Simulation summary

Formula & Symmetry & Theory & Result \\
\hline
RbFeNbTe3 & P21/m & r2SCAN+rVV10 & site-projected magnetic moment of Fe 2.96 μB; site-projected magnetic moment of Nb -0.71 μB \\
WFe4Al5 & P4/mmm & DFT-r2SCAN & R(450 nm) 50 %; R(550 nm) 54 %; R(633 nm) 56 %; R(650 nm) 56 % \\
Sr$_{2}$Ag$_{2}$Ge & C2/m & DFT-r2SCAN & imaginary part of the interband dielectric function at 0.5 eV 48; imaginary part of the interband dielectric function at 0.75 eV 39; imaginary part of the interband dielectric function at 1 eV 27; imaginary part of the interband dielectric function at 1.25 eV 18; imaginary part of the interband dielectric function at 1.5 eV 16; imaginary part of the interband dielectric function at 2 eV 13 \\
LaRh$_{6}$GeSb$_{3}$ & P-6m2 & DFT-r2SCAN & real part of the dielectric function at 633 nm 8.5; imaginary part of the relative permittivity at 633 nm 23 \\
VCaOSe2 & C2/m & DFT-r2SCAN & density ρ 4.83 g/cm³ \\
Rb$_{2}$IrAgH$_{6}$ & P-3m1 & DFT-r2SCAN & first-neighbor distance r(Ir–H) 1.68 Å; first-neighbor distance r(Ag–H) 2.25 Å; first-neighbor distance r(Rb–H) 2.98 Å \\
Sr$_{3}$Pd$_{2}$Ag$_{2}$Ge$_{4}$ & Immm & DFT-r2SCAN & orbital-resolved DOS at E$_{F}$ for Sr 4d (eV⁻¹ per Sr atom) 0.49; orbital-resolved DOS at E$_{F}$ for Pd 4d (eV⁻¹ per Pd atom) 0.37; orbital-resolved DOS at E$_{F}$ for Ag 4d (eV⁻¹ per Ag atom) 0.055; orbital-resolved DOS at E$_{F}$ for Ge 4s (eV⁻¹ per Ge atom) 0.035; orbital-resolved DOS at E$_{F}$ for Ge 4p (eV⁻¹ per Ge atom) 0.57 \\
Li$_{2}$Mg$_{3}$Ir$_{2}$Al & P-4m2 & DFT-r2SCAN & atomic volume 15.1 A^3/atom \\
TiCoRuGe & F-43m & DFT-r2SCAN & unscreened plasma frequency 2.88 eV; root-mean-square Fermi velocity 3.50 ×10⁵ m/s; ρλ 21.6 ×10⁻¹⁶ Ω m² \\
FeRh$_{5}$Ga$_{2}$ & I4/mmm & DFT-r2SCAN & calculated E$_{gap}$ 0.00 eV \\
Pd$_{2}$CuAg$_{2}$ & C2/c & DFT-r2SCAN & unsigned quadrupole coupling constant (QCC) of Cu 6.44 MHz; highest Cu NQR frequency 3.36 MHz; principal component of the electric field gradient at the silver site -2.14 ×10²¹ V/m²; asymmetry parameter η of the Ag EFG tensor 0.79 \\
Ni$_{2}$AuAl & Pmmn & DFT-r2SCAN & imaginary part of the interband dielectric function at 0.5 eV 75; imaginary part of the interband dielectric function at 0.75 eV 37; imaginary part of the interband dielectric function at 1 eV 28; imaginary part of the interband dielectric function at 1.25 eV 24; imaginary part of the interband dielectric function at 1.5 eV 20; imaginary part of the interband dielectric function at 2 eV 17 \\